Computed values

surface of amorphous InGaZnO4, initially bare, where 0.9 O per nm² are each replaced by 2 Cl, recoil ejection of ZnCl from the surface, ZnCl with its bridging ligands kicked collectively along the outward normal, 2 Zn–O + 1 Zn–Cl + 1 Cl–Zn bonds to the surface, Zn depth 1.37 Å below the top atom, cell area 1.16 nm², 0 K
functional: r2SCAN meta-GGA
remark: a learned potential made the glass
mean length of its Zn-O bonds to the surface before the kick: 1.92 angstrom
pre-recoil Zn–Cl bond distance between the kicked species and the surface: 2.50 angstrom
pre-recoil Cl–Zn bond distance between the kicked species and the surface: 2.30 angstrom
Zn-Cl bond distance internal to the group, pre-kick: 2.27 angstrom
total QTAIM charge of the group prior to recoil: 0.67 e
initial Bader charge of the Zn recoil atom: 1.25 e